{"compound": "ordered Ga₀.₂Al₀.₈As(010) slab", "space_group": "Cm", "system": "4.0 Å thick", "method": "HSE06@PBE", "theoretical band gap [eV]": 2.58}
{"compound": "TiGe2", "system": "(010) film, about 11 Å thick, with Al for the outermost Ge", "method": "DFT-LDA", "theoretical band gap [eV]": 0.00}